the reactant complex of the gas-phase oxidative addition RhCl(PF3) + SiH2Cl2 → RhH(SiHCl2)Cl(PF3), triplet by ωB97X-D3(BJ) -> entropy difference ΔS vs. free reactants (298 K, 1 bar) -157.5 J/(mol K), length of the additional Rh-Cl bond between the two reactants 2.74 Å, Mayer bond order of the extra rhodium–chlorine bond connecting the two reactant fragments 0.24, Hirshfeld fragment charge (first reactant) -0.18 e, net spin population on the first reactant fragment 1.87
extra O atom at an interstitial site near the amorphous Al2O3/amorphous InGaZnO4 interface, 5.0 Å into the amorphous Al2O3 from interface 2, bonded to 2 Al + 1 O at charge 0, bonded to 3 Al at charge -2 by r²SCAN (remark: one site in one model; not converged with the cell's size; the same calculation in HSE06 missed its lab check) -> U_eff (q = -1) -0.15 eV
removal of one iodine atom from an isolated TiCl3I molecule to leave TiCl3 by r2SCAN-D4//ωB97X-D3(BJ) (remark: not checked against measurements) -> energy required to break the bond at T = 0 K 2.69 eV
amorphous In-Ga-Zn oxide (In:Ga:Zn = 1:1:4), Zn atom (bonded to 4 O; 3.75 Å from the defect) at interstitial H (charge -1; as H on metal; nearest metals Ga at 1.6 Å, In at 2.2 Å, Zn at 2.5 Å, In at 3.4 Å and Ga at 3.5 Å) by r²SCAN (remark: not checked against measurements; a learned potential made the glass; usually not the lowest form at this charge; includes a lasting rearrangement of the glass; without the cell's charged background, about 0.2 eV higher per unit of positive charge; with the core hole its sign may differ) -> initial-state zinc 1s core-electron binding energy minus its mean value in the film without defects -0.17 eV, initial-state Zn 1s core-level shift (CLS) from the same atom's binding energy in the pristine structure 0.05 eV
In–OH bond cleavage in gas-phase In(OH) by CCSD(T)//ωB97X-D3(BJ) (remark: not checked against measurements) -> energy required to break the bond at T = 0 K 4.04 eV
the reaction Ti(CH2)Cl3* → TiCl3* + CH2* on N/Ti-terminated TiN(100) by rev-vdW-DF2 (remark: this method missed its lab check; an earlier saddle may be higher) -> forward barrier Ea,fwd, referenced to the adsorbed reactant 1.91 eV
isolated neutral Li–Na atom pair, lowest electronic state found, spin-unrestricted by scalar-relativistic PBE0 (remark: unlike r2SCAN's) -> net unpaired electron count at an internuclear distance of 0.2 Å 0.00
single Ir adatom at a close-packed step on vicinal Rh(100) by transition-state theory on r2SCAN+rVV10 with PBEsol's prefactor (remark: this method missed its lab check on barriers; the program warned about an electronic state; the slab's magnetism may be an artefact; the prefactor is assumed, and may be tenfold off) -> single-path rate of adatom descent at the step via atomic exchange at 25 °C 0.0033 s⁻¹, single-path rate of adatom descent at the step via atomic exchange at 100 °C 3.1 s⁻¹, single-path rate of adatom descent at the step via atomic exchange at 250 °C 7800 s⁻¹, single-path rate of adatom descent at the step via atomic exchange at 400 °C 590000 s⁻¹
a-SiO2 slab with 4.1 surface OH per nm², bis(ethylcyclopentadienyl)ruthenium adsorbed on a full inhibitor layer of (3-aminopropyl)triethoxysilane (bound by APTES + H* → SiC7H18NO2* + C2H6O; 1.4 per nm²), 1.45 nm² cell by transition-state theory on ωB97M-V//r2SCAN+rVV10 (remark: not checked against measurements; one patch of a glass that a learned potential made; the slab has a lower form; with estimated vibrations) -> Arrhenius Ea for molecular desorption at 250 °C 0.87 eV, log10 of the rate constant for non-dissociative desorption in s⁻¹ at 150 °C 7.8, log10 of the rate constant for non-dissociative desorption in s⁻¹ at 250 °C 9.8, log10 of the rate constant for non-dissociative desorption in s⁻¹ at 350 °C 11.2
a (111) superlattice of perovskite SrTiO3 and SrHfO3, 2 and 2 cation planes in turn, stress-free, space group Pc, pseudocubic axes a ≤ b ≤ c, single domain at 0 K and fixed strain by r2SCAN+rVV10 with PBEsol's Born charges and ε∞ (remark: this method missed its lab check; omits the quantum motion that keeps real SrTiO3 non-polar) -> orientationally averaged static dielectric constant 91.0, out-of-plane static relative permittivity 59.2, static dielectric constant along a 89.5, static permittivity in the b direction 91.8, static relative permittivity along the c axis 91.8
(001) face of bare monoclinic HfO2, ordered monolayer of the phosphonic acid C2H7O3P (R-PO(OH)2 → RPO3H* + H*, R = ethyl, H* on a surface anion) by rev-vdW-DF2 (remark: this kind of calculation missed its lab check; at one density or more, protons moved, so the layer isn't quite the equation's product; at one density or more, includes a rearrangement of the surface) -> packing density with the lower energy per molecule (2.53 vs. 3.79) 2.53 molecules/nm²
a-InGaZnO4 (cooling rate 270 K/ps), In atom (neighbours O at 2.02, 2.12, 2.18, 2.27, 2.28 and 2.30 Å; nearest metal In at 3.00 Å), defect-free, quenched sample 3 by r2SCAN ΔSCF (remark: not checked against measurements; a learned potential made the glass) -> In 3d binding energy relative to the average for indium in the defect-free film -0.25 eV